Calculated properties

Q: What does GGA-PBEsol give for Co7Fe (Imm2)?
A: The volume is 10.5 Å³/atom.